Task: estimate the DFT (r2SCAN) result for CoAgS<sub>2</sub> [P6<sub>3</sub>/mmc] (for T = 300 K).
Answer: κ<sub>L</sub> along a 26 W/(m K), κ<sub>L</sub> along b 26 W/(m K) and lattice part of the thermal conductivity along c 16 W/(m K)

Task: estimate the r2SCAN+SOC result for holes in Na2Mg(CO3)2 [R-3] (remark: The holes are so heavy that they may hop rather than move in bands, which the calculation assumes).
Answer: Seebeck coefficient S at T = 900 K and doping concentration 1e+18 cm⁻³ 883 μV/K, Seebeck coefficient S at T = 900 K and doping concentration 1e+19 cm⁻³ 685 μV/K, Seebeck coefficient S at T = 900 K and doping concentration 1e+20 cm⁻³ 486 μV/K and Seebeck coefficient S at T = 900 K and doping concentration 1e+21 cm⁻³ 287 μV/K

Q: What does DFT (r2SCAN) give for Au<sub>3</sub>Lu<sub>3</sub>Sb<sub>4</sub> [I-43d]?
A: The average vibrational frequency of the lutetium atoms is 81 1/cm, the average vibrational frequency of the gold atoms is 91 1/cm and the average vibrational frequency of the antimony atoms is 123 1/cm.

Task: estimate the DFT (r2SCAN) result for TlAlF4 [C2/c].
Answer: specific heat at constant volume at 298 K 0.398 J g⁻¹ K⁻¹

Q: What does DFT (r2SCAN) give for Ba4MgSi2N6 [Fddd] (at 300 K)?
A: The κ<sub>L</sub> ∥ a (within one 100 nm grain) is 4.8 W/(m K), the lattice thermal conductivity along the b axis within a single 100 nm grain is 1.2 W/(m K) and the intragrain lattice thermal conductivity along c for a grain size of 100 nm is 1.4 W/(m K).

Q: What does r2SCAN+rVV10 give for MgBaSbF [P4/nmm] (remark: without LO-TO splitting)?
A: The highest phonon wavenumber at q = 0 (without LO–TO splitting) is 292 1/cm.

Q: What does DFT (r2SCAN) give for TiYGe [I4/mmm]?
A: The max. phonon frequency is 252 1/cm, the first moment of the normalized phonon density of states is 165 1/cm, the Debye temp. (from avg. phonon frequency) is 316 K, the largest phonon band gap is 0 1/cm, the ZPE is 30.6 meV per atom and the specific heat at constant volume at 298 K is 0.338 J g⁻¹ K⁻¹.

Task: estimate the DFT (r2SCAN) result for Ga<sub>6</sub>Ca<sub>5</sub>O<sub>14</sub> [Cmc2<sub>1</sub>].
Answer: electron Fröhlich coupling constant 2.14, polaronic binding energy of a conduction electron 126 meV, conduction-band polaron mass 0.60 m_e and average LO phonon energy 57 meV

Task: estimate the r2SCAN+rVV10 result for CrGeTe<sub>3</sub> (chromium germanium tritelluride) [R-3] (for T = 600 K).
Answer: lattice contribution to the thermal conductivity 4.1 W/(m K), lattice thermal conductivity κ<sub>pure</sub> of isotopically pure material 4.1 W/(m K), lattice thermal conductivity at a grain size of 100 nm 2.6 W/(m K), lattice contribution to the thermal diffusivity 2.8 mm²/s, C<sub>V</sub> per unit volume 1.44 MJ/(m³ K) and heat-capacity-weighted anharmonic phonon linewidth as a percentage of frequency 2.6

Q: What does DFT (r2SCAN) give for Sr<sub>4</sub>Ba<sub>3</sub>O<sub>7</sub> [Immm]?
A: The E<sub>hull</sub> is 36 meV per atom, the atomisation energy per atom is 5.22 eV per atom and the crystal density is 5.46 g/cm³.

Q: What does DFT (r2SCAN) give for the O 1s core level of Bi2Si3O9 [P63/m] (reference: IrO2, in space group 136)?
A: The VBM-referenced binding energy (BE) is 529.21 eV, the core-level shift is -0.79 eV, the initial-state BE shift is -3.14 eV and the final-state contribution to the core-level shift is 2.35 eV.

Q: What does r2SCAN+U give for monoclinic iron(III) arsenate?
A: The theoretical lowest direct bandgap is 2.97 eV.

Task: estimate the r2SCAN+rVV10 result for BiSeBr (bismuth selenide bromide) [Pnma].
Answer: max. phonon frequency 196 1/cm, frequency of the highest longitudinal optical (LO) mode at the Γ point 196 1/cm, first moment of the normalized phonon density of states 103 1/cm, Debye temp. (from avg. phonon frequency) 197 K, largest phonon band gap 0 1/cm and ZPE 19.1 meV per atom

Task: estimate the DFT (r2SCAN) result for CrLaS<sub>3</sub> [Pnma] (for T = 300 K).
Answer: upper cut-off frequency enclosing 50% of the integrated spectral thermal conductivity κ(ω) for 100 nm grains 87 1/cm and upper cut-off frequency enclosing 90% of the integrated spectral thermal conductivity κ(ω) for 100 nm grains 193 1/cm

Q: What does DFT (r2SCAN) give for CaZnSiO<sub>4</sub>·H<sub>2</sub>O [Cc] (for T = 300 K)?
A: The upper cut-off frequency enclosing 50% of the integrated spectral thermal conductivity κ(ω) for 100 nm grains is 74 1/cm and the upper cut-off frequency enclosing 90% of the integrated spectral thermal conductivity κ(ω) for 100 nm grains is 178 1/cm.

Task: estimate the DFT (r2SCAN) result for ZnCa [Cmcm].
Answer: average vibrational frequency of the calcium atoms 138 1/cm and average vibrational frequency of the zinc atoms 106 1/cm